DFT results

formula, case, theory, Wiberg bond order from Ir to hydroxide, Wiberg bond order from Ir to water
aqueous [Ir(OH)3(H2O)3], "octahedral, singlet", ωB97M-V/SMD//B3LYP-D4 with no outer waters, 0.55, 0.27